low-cristobalite SiO2(101) carrying 4.9 single (Q³) SiOH groups per 100 Å², reaction O-SiH2(NEt2)* + NH3 → O-SiH(NH2)(NEt2)* + H2 (co-reactant's ligand exchange; following O-H* + SiH2(NEt2)2 → O-SiH2(NEt2)* + HNEt2; the grafted Si is bonded to one O of the surface), lateral cell size 1.63 nm² by transition-state theory on rev-vdW-DF2//r2SCAN+rVV10 (remark: r2SCAN+rVV10 missed its lab check on barriers; a higher saddle may lie on the way) -> log10 of the rate constant of crossing the barrier in s⁻¹ (from the adsorbed state, 300 °C) 0.6, log10 of the rate constant of crossing the barrier in s⁻¹ (from the adsorbed state, 400 °C) 2.2